Computed values

r2SCAN gives diopside (CaMgSi2O6) (C2/c) (at 300 K) a median mean free path (MFP) of heat-conducting phonons of 22 nm, a median v_g (heat carriers) of 4.1 km/s and a median lifetime of the phonons responsible for heat conduction of 5.1 ps. r2SCAN predicts that ScPdGa (Pnma, no. 62) has a superconducting T_c for a Coulomb pseudopotential of 0.10 of 2.2 K and a superconducting T_c for a Coulomb pseudopotential of 0.16 of 0.98 K. HSE06 with spin–orbit coupling predicts that electrons in zinc polonide (ZnPo) (F-43m, no. 216) has a Seebeck coefficient α for a doping density of 1e+18/cm³ at 900 K of -66 uV/K and a Seebeck coefficient α for a doping density of 1e+19/cm³ at 900 K of -90 uV/K. r2SCAN with spin–orbit coupling gives holes in Li2La2Ti3O10 (I4/mmm, no. 139) a Seebeck coefficient α for a doping density of 1e+18/cm³ at 300 K of 761 uV/K, a Seebeck coefficient α for a doping density of 1e+19/cm³ at 300 K of 563 uV/K, a Seebeck coefficient α for a doping density of 1e+20/cm³ at 300 K of 367 uV/K and a Seebeck coefficient α for a doping density of 1e+21/cm³ at 300 K of 184 uV/K. HSE06 with spin–orbit coupling predicts that holes in Sr4RhTaO8 (Cmmm, no. 65) has a (PF/τ)_max (300 K) of 13 ×10¹⁰ W/(m K² s), a (PF/τ)_max (600 K) of 17 ×10¹⁰ W/(m K² s) and a (PF/τ)_max (900 K) of 18 ×10¹⁰ W/(m K² s). r2SCAN predicts that Cu2ZnSnSeS3 (P1, no. 1) (300 K) has a phonon frequency at 50% of cumulative κ_lat (grain size 100 nm) of 48 cm-1 and a phonon frequency at 90% of cumulative κ_lat (grain size 100 nm) of 90 cm-1. r2SCAN gives Ag2In2SiS6 (Cc, no. 9) an energy above the convex hull of 0.0 meV per atom, a crystal binding energy relative to isolated atoms of 3.63 eV per atom and a mass per unit volume of 4.34 g/cc. When it is measured, the density is 4.443 g/cm³ (monoclinic, calculated from X-ray cell). r2SCAN predicts that M-fergusonite lutetium niobate has a frequency of the strongest Raman-active phonon of 812 cm-1, an area percentage of the strongest Raman peak of 34, a scattering efficiency per unit path length and solid angle of the strongest Raman peak of 490 ×10⁻⁹ per cm per sr, a Raman scattering efficiency integrated over the whole spectrum of 1400 ×10⁻⁹ per cm per sr and an average high-frequency dielectric constant ε_∞ of 4.62.